Simulation summary

With HSE06 on r2SCAN geometries, we obtain for an O atom (of a hydroxyl; neighbours Zn at 2.01 Å (which has 6 O), In at 2.18 Å (5 O), In at 2.36 Å (6 O); H at 0.967 Å; 0.97 Å from the defect) at interstitial H (charge +1; as a hydroxyl; nearest metals Zn at 2.4 Å, In at 2.5 Å, Ga at 2.6 Å, Ga at 2.9 Å and In at 2.9 Å) in a-InGaZnO (In:Ga:Zn = 3:1:2) (remark: such values missed their lab check; a learned potential made the glass; includes a lasting rearrangement of the glass) a quadrupole coupling C_Q of ¹⁷O of -6.34 MHz and a field-gradient asymmetry η of 0.71.
Calculations on an O atom (bonded to 1 In and 2 Ga at 1.87 to 2.27 Å) in non-crystalline InGaZnO$_{4}$ formed by cooling at 270 kelvin per picosecond (no defects, quench #2) with HSE06 on r2SCAN geometries (remark: such values missed their lab check; a learned potential made the glass) yield a quadrupole coupling C_Q of ¹⁷O of 3.69 MHz.
With LAK on r2SCAN geometries, we obtain for an O atom (bonded to 2 In, 1 Ga and 1 Zn; 3.46 Å from the defect) at an O vacancy (charge 0; the missing O was bonded to 3 In; nearest metals In at 1.9 Å, In at 1.9 Å, In at 2.0 Å, Ga at 3.5 Å and In at 3.8 Å) in amorphous In-Ga-Zn oxide (In:Ga:Zn = 3:1:1) (remark: such values missed their lab check; a learned potential made the glass) a quadrupole coupling C_Q of ¹⁷O of 2.77 MHz.
With r2SCAN, we obtain for an O atom (of a hydroxyl; neighbours Zn at 2.13 Å (which has 4 O), In at 2.24 Å (5 O), In at 2.31 Å (5 O); H at 0.974 Å; 0.97 Å from the defect) at interstitial H (charge -1; as a hydroxyl; nearest metals Zn at 2.6 Å, In at 2.6 Å, In at 2.7 Å, Ga at 3.0 Å and Ga at 3.1 Å) in a-InGaZnO (In:Ga:Zn = 1:3:2) (remark: such values missed their lab check; a learned potential made the glass; metals trap two of the electrons, and in HSE06 such forms are almost never as stable as charge +1) a quadrupole coupling C_Q of ¹⁷O of -5.70 MHz and a field-gradient asymmetry η of 0.16.
Calculations on an O atom (bonded to 1 In and 2 Ga; 2.63 Å from the defect) at interstitial H (charge -1; as H on metal; nearest metals In at 1.8 Å, In at 1.9 Å, Ga at 2.7 Å, Ga at 3.2 Å and In at 3.4 Å) in a-InGaZnO (In:Ga:Zn = 2:2:1) with LAK on r2SCAN geometries (remark: such values missed their lab check; a learned potential made the glass; usually not the lowest form at this charge) yield a quadrupole coupling C_Q of ¹⁷O of 4.61 MHz.
Calculations on an O atom (bonded to 2 Ga and 2 Zn; 3.79 Å from the defect) at interstitial H (charge +1; as a hydroxyl; nearest metals Zn at 2.3 Å, Ga at 2.4 Å, Ga at 2.7 Å, Zn at 2.8 Å and Zn at 3.2 Å) in a-InGaZnO (In:Ga:Zn = 1:1:4) with r2SCAN (remark: such values missed their lab check; a learned potential made the glass; includes a lasting rearrangement of the glass) yield a quadrupole coupling C_Q of ¹⁷O of 3.61 MHz and a field-gradient asymmetry η of 0.35.
With LAK on r2SCAN geometries, we obtain for an O atom (bonded to 1 In, 1 Ga and 1 Zn; 2.64 Å from the defect) at an O vacancy holding two H (charge 0; as two H on metals; the missing O was bonded to 1 In, 1 Ga and 1 Zn; nearest metals Ga at 2.2 Å, Zn at 2.2 Å, In at 2.3 Å, Zn at 3.3 Å and Zn at 3.5 Å) in amorphous In-Ga-Zn oxide (In:Ga:Zn = 1:3:6) (remark: such values missed their lab check; a learned potential made the glass) a quadrupole coupling C_Q of ¹⁷O of 4.33 MHz.
Calculations on an O atom (bonded to 4 In; 3.29 Å from the defect) at an O vacancy holding two H (charge +2; as one H on metal and a hydroxyl; the missing O was bonded to 4 In; nearest metals In at 2.1 Å, In at 2.5 Å, In at 2.8 Å, In at 2.9 Å and In at 3.5 Å) in non-crystalline In$_{2}$O$_{3}$ with LAK on r2SCAN geometries (remark: such values missed their lab check; a learned potential made the glass) yield a quadrupole coupling C_Q of ¹⁷O of -2.11 MHz.
Calculations on an O atom (bonded to 1 In, 2 Ga and 1 Zn; 3.21 Å from the defect) at interstitial H (charge -1; as H on metal; nearest metals Zn at 1.6 Å, Ga at 1.8 Å, Ga at 2.7 Å, Ga at 3.4 Å and Ga at 3.4 Å) in a-InGaZnO (In:Ga:Zn = 1:4:1) with r2SCAN (remark: such values missed their lab check; a learned potential made the glass; usually not the lowest form at this charge) yield a quadrupole coupling C_Q of ¹⁷O of 2.91 MHz and a field-gradient asymmetry η of 0.54.
With HSE06 on r2SCAN geometries, we obtain for an O atom (bonded to 3 In and 1 Zn; to 2 In and 1 Zn without the defect; 3.70 Å from the defect) at an O vacancy (charge +2; the missing O was bonded to 1 In, 1 Ga and 1 Zn; nearest metals Ga at 2.1 Å, Zn at 2.1 Å, In at 2.3 Å, In at 3.7 Å and In at 3.8 Å) in a-InGaZnO (In:Ga:Zn = 2:1:1) (remark: such values missed their lab check; a learned potential made the glass) a quadrupole coupling C_Q of ¹⁷O of 5.11 MHz.
Calculations on an O atom (bonded to 3 In and 1 Zn; 3.49 Å from the defect) at an O vacancy holding one H (charge -1; as H on metal; the missing O was bonded to 3 In and 1 Zn; nearest metals In at 1.7 Å, In at 2.3 Å, In at 2.5 Å, In at 2.5 Å and Zn at 3.5 Å) in amorphous In-Zn-O with In:Zn = 1:1 with r2SCAN (remark: such values missed their lab check; a learned potential made the glass; it may ionize in a larger cell; metals trap two of the electrons, and in HSE06 such forms are almost never as stable as charge +1) yield a quadrupole coupling C_Q of ¹⁷O of -2.54 MHz and a field-gradient asymmetry η of 0.86.
Calculations on an O atom (bonded to 3 In and 1 Ga at 1.88 to 2.23 Å) in a-InGaZnO (In:Ga:Zn = 5:1:3) (no defects, quench #3) with LAK on r2SCAN geometries (remark: such values missed their lab check; a learned potential made the glass) yield a quadrupole coupling C_Q of ¹⁷O of -2.23 MHz.
With LAK on r2SCAN geometries, we obtain for an O atom (bonded to 3 In and 1 Ga; 3.23 Å from the defect) at an O vacancy holding one H (charge +1; as H on metal; the missing O was bonded to 3 In and 1 Zn; nearest metals In at 2.0 Å, In at 2.2 Å, Zn at 2.3 Å, In at 2.4 Å and Zn at 3.2 Å) in amorphous In-Ga-Zn oxide (In:Ga:Zn = 4:1:1) (remark: such values missed their lab check; a learned potential made the glass) a quadrupole coupling C_Q of ¹⁷O of 1.97 MHz.
Calculations on an O atom (bonded to 2 In and 1 Zn; 3.91 Å from the defect) at interstitial H (charge +1; as a hydroxyl; nearest metals In at 2.5 Å, Zn at 2.7 Å, In at 2.8 Å, Ga at 2.9 Å and In at 3.1 Å) in amorphous In-Ga-Zn oxide (In:Ga:Zn = 2:1:2) with r2SCAN (remark: such values missed their lab check; a learned potential made the glass) yield a quadrupole coupling C_Q of ¹⁷O of 3.25 MHz and a field-gradient asymmetry η of 0.60.
Calculations on an O atom (bonded to 3 Ga and 1 Zn; 3.78 Å from the defect) at interstitial H (charge +1; as a hydroxyl; nearest metals Ga at 2.4 Å, Ga at 2.6 Å, Ga at 2.6 Å, Ga at 2.8 Å and Ga at 3.4 Å) in amorphous Ga-Zn oxide (Ga:Zn = 5:1) with HSE06 on r2SCAN geometries (remark: such values missed their lab check; a learned potential made the glass; includes a lasting rearrangement of the glass) yield a quadrupole coupling C_Q of ¹⁷O of -1.72 MHz.
With r2SCAN, we obtain for an O atom (bonded to 3 In; 3.39 Å from the defect) at interstitial H (charge -1; as H on metal; nearest metals In at 1.9 Å, In at 2.0 Å, Ga at 3.0 Å, In at 3.1 Å and In at 3.4 Å) in amorphous In-Ga-O with In:Ga = 3:1 (remark: such values missed their lab check; a learned potential made the glass; usually not the lowest form at this charge; includes a lasting rearrangement of the glass) a quadrupole coupling C_Q of ¹⁷O of 4.79 MHz and a field-gradient asymmetry η of 0.26.